DFT results

[r2SCAN] CrCo3 (space group P63/mmc, no. 194), V(Co)^× defect, 24-atom supercell (remark: doubtful): density of states within about 0.4 eV of the Fermi energy = 1.130 states/eV per atom, spin polarization P close to the Fermi level = -18.14 %, cell spin magnetic moment = 29.59 μB, max. atomic spin moment ms = 2.961 μB
[PBEsol] Ba2Pt3Ga (space group Pmm2, no. 25), Si(Ga) defect, on 1 of 4 sublattice sites: density of states within about 0.4 eV of the Fermi energy = 0.504 states/eV per atom
[PBEsol] Ti3Nb2 (space group I4/mmm, no. 139), V(Nb)^× defect, 25-atom supercell: density of states within about 0.4 eV of the Fermi energy = 1.335 states/eV per atom
[HSE06] V3Ni (space group Pm-3n), In substituting for Ni, 1 in 8: density of states within about 0.4 eV of the Fermi energy = 0.811 states/eV per atom
[AM05] TaAu4 (space group C2/m), V substituting for Ta, 1 in 6: density of states within about 0.4 eV of the Fermi energy = 0.653 states/eV per atom, spin polarization P close to the Fermi level = 17.31 %, cell spin magnetic moment = 3.193 μB, max. atomic spin moment ms = 2.492 μB
[r²SCAN+D3(BJ)-ATM] YSc2O4 (space group Cmcm, no. 63): density of states within about 0.4 eV of the Fermi energy = 0.221 states/eV per atom
[r2SCAN] Ga2Mg3Bi3 (space group Fmmm, no. 69) (remark: doubtful): density of states within about 0.4 eV of the Fermi energy = 0.358 states/eV per atom
[r2SCAN] NbCrN (space group P4/nmm, no. 129), Hf(Nb) defect, on 1 of 8 sublattice sites: density of states within about 0.4 eV of the Fermi energy = 0.348 states/eV per atom
[vdW-DF3-opt2] Au5In8Sb2 (space group Cm, no. 8), V(In)^× defect (site 4 of 8), 45-atom supercell (remark: doubtful): density of states within about 0.4 eV of the Fermi energy = 0.351 states/eV per atom
[WC] Fe13Si3 (space group Pm-3m): density of states within about 0.4 eV of the Fermi energy = 0.943 states/eV per atom, spin polarization P close to the Fermi level = 21.38 %, max. atomic spin moment ms = 2.342 μB
[PBEsol] Sc2TiRu3Si3 (space group Cm, no. 8), Ni(Si) defect (next to 3 Ru, 4 Sc and 2 Ti), on 1 of 9 sublattice sites (remark: doubtful: it relaxed to a cell whose proportions differ from the given one's by over 8%): density of states within about 0.4 eV of the Fermi energy = 0.396 states/eV per atom
[r²SCAN+rVV10] Nb3Ni (space group Pm-3n, no. 223), Cu(Ni) defect, on 1 of 8 sublattice sites: density of states within about 0.4 eV of the Fermi energy = 1.086 states/eV per atom
[PBEsol] Ta2NbAl9 (space group I4/mmm, no. 139), Al(Nb)^× defect, 48-atom supercell: density of states within about 0.4 eV of the Fermi energy = 0.270 states/eV per atom
[HSE06] Pd13In3 (space group Amm2, no. 38), V(Pd)^× defect (site 4 of 7), 32-atom supercell: density of states within about 0.4 eV of the Fermi energy = 0.477 states/eV per atom
[HSE03] Ba2AuIn4Ge3 (space group C222), Bi substituting for Ge (4-fold site), 1 in 9: density of states within about 0.4 eV of the Fermi energy = 0.348 states/eV per atom
[r²SCAN+SOC] Ti4AuZn (space group P4/mmm), W substituting for Ti (next to 8 Ti and 4 Zn), 1 in 16: density of states within about 0.4 eV of the Fermi energy = 0.742 states/eV per atom
[HSE06] TaWMoP3 (space group Pmm2, no. 25): density of states within about 0.4 eV of the Fermi energy = 0.293 states/eV per atom
[PBEsol] B8 AlP, Cu(Al) defect, on 1 of 18 sublattice sites: density of states within about 0.4 eV of the Fermi energy = 0.252 states/eV per atom
[r2SCAN] FeRhNi6 (space group P4/mmm, no. 123), Rh(Fe)^× defect, 32-atom supercell: density of states within about 0.4 eV of the Fermi energy = 0.989 states/eV per atom, spin polarization P close to the Fermi level = -66.53 %, cell spin magnetic moment = 33.23 μB, max. atomic spin moment ms = 3.223 μB
[rMS-RPBEl] ordered Hf1.5Zr1.5CN2 (space group P3m1, no. 156), Ge(C) defect (next to 6 Zr), on 1 of 6 sublattice sites: density of states within about 0.4 eV of the Fermi energy = 0.277 states/eV per atom
[r2SCAN] ordered Hf2.5Zr0.5Ir2Cu (space group C2/m, no. 12): density of states within about 0.4 eV of the Fermi energy = 0.542 states/eV per atom, mixing energy relative to Zr3Ir2Cu and Hf3Ir2Cu in the Cmmm structure = -3.499 meV atom⁻¹
[PBEsol] Mg2YAg (space group Cmcm, no. 63), Y(Mg)^× defect, 32-atom supercell: density of states within about 0.4 eV of the Fermi energy = 0.684 states/eV per atom
[r²SCAN+SOC] ScRu6P4 (space group P-6m2, no. 187): density of states within about 0.4 eV of the Fermi energy = 0.440 states/eV per atom
[r2SCAN] Fe12CoNi3 (space group Pm-3m, no. 221): density of states within about 0.4 eV of the Fermi energy = 0.578 states/eV per atom, spin polarization P close to the Fermi level = -52.61 %, G_VRH = 102.0 GPa, Young's modulus (Voigt–Reuss–Hill average) = 260.2 GPa, max. atomic spin moment ms = 3.027 μB, orbital magnetic moment of the most magnetic element = 0.048 μB
[HSEsol] ordered Hf0.6Ti0.4N (space group I4/mmm, no. 139), Pb(Hf) defect (site 2 of 2), on 1 of 15 sublattice sites: density of states within about 0.4 eV of the Fermi energy = 0.306 states/eV per atom
[r2SCAN] CrFe2AlB4 (space group Pmmm, no. 47), Ge(Al) defect, on 1 of 4 sublattice sites: density of states within about 0.4 eV of the Fermi energy = 0.325 states/eV per atom, spin polarization P close to the Fermi level = 15.77 %, cell spin magnetic moment = 16.73 μB, max. atomic spin moment ms = 1.519 μB
[PBEsol] CoCu6Al (space group Pmmm, no. 47), Fe(Co) defect, on 1 of 4 sublattice sites: density of states within about 0.4 eV of the Fermi energy = 0.529 states/eV per atom, spin polarization P close to the Fermi level = -2.51 %, cell spin magnetic moment = 0.997 μB, max. atomic spin moment ms = 2.544 μB
[HSE06] Ba2Sr3InGa5 (space group P-6m2, no. 187), Y(Sr) defect (14-fold site), on 1 of 12 sublattice sites: density of states within about 0.4 eV of the Fermi energy = 0.484 states/eV per atom
[HSEsol] La2AgBi (space group P4/mmm, no. 123), V(Bi)^× defect, 32-atom supercell: density of states within about 0.4 eV of the Fermi energy = 0.783 states/eV per atom
[HSE06] La6GeTe5 (space group C2/m), Se substituting for Te (site 3 of 3), 1 in 15: density of states within about 0.4 eV of the Fermi energy = 0.422 states/eV per atom
[r2SCAN] Li2NiCuO4 (space group P2/m, no. 10), Ag(Ni) defect, on 1 of 4 sublattice sites: density of states within about 0.4 eV of the Fermi energy = 0.213 states/eV per atom
[vdW-DF3-opt2] YNiAlGa (space group Cmc21, no. 36): density of states within about 0.4 eV of the Fermi energy = 0.457 states/eV per atom, mixing energy relative to YNiGa2 and YNiAl2 in the Cmcm structure = 1.872 meV atom⁻¹